Computed values

Task: estimate the B3LYP-D4/C-PCM result for the second activated complex formed as water breaks the Si–Ge bond of Si(GeH3)(OH)2-GeH3 (a cluster mimicking SiGe) in an aqueous medium (3 further explicit waters, in pure water, associative path; at this point: Si-Ge breaks and H transfer).
Answer: Si–Ge(leaving group) distance 3.388 angstrom and magnitude of the unstable-mode frequency 323 cm^-1

Q: What does DFT-r2SCAN give for lutetium-doped wurtzite GaN (33.3% of cation sites) ((0001) film, in-plane biaxial strain +1%, a single quasi-random Ga32Lu16N48 configuration, best (lowest) unconstrained path found for reversing P in 48 f.u.) (remark: not checked against measurements)?
A: The activation barrier for ferroelectric switching is 66.1 meV per formula unit.